First-principles data

[DFT (LDA)] CdGeS2 (I4/mcm), uniaxial [001] strain of +2.25% (remark: doubtful: it includes the strain energy of another functional's geometry): energy relative to the unstrained cell = 9.773 meV/atom